Calculations on the reaction AsH3(g) + Cl* → AsH2* + HCl(g) (exchange with a surface group; the two bonds swap partners) at a surface Si atom on Cl-covered Si(111) (1.15 nm² cell) with HSE06-D3(BJ)//r2SCAN+rVV10 with a ωB97M-V cluster correction (remark: not checked against measurements) yield an adsorption energy prior to reaction (negative values indicate binding) of -0.18 eV, a ΔE from infinitely separated reactants to infinitely separated products of 0.30 eV, a pre-desorption reaction energy E_rxn (vs. separated reactants) of 0.15 eV and an energy cost of releasing the product molecule from the surface into the gas phase of 0.16 eV.